| Compound | Space group | Theory | ΔHf [eV/atom] |
|---|---|---|---|
| Si4C3Ge | Amm2 | rev-vdW-DF2 | 0.21 |
| Na6ZnSn2 | C2/m | PBEsol | -0.16 |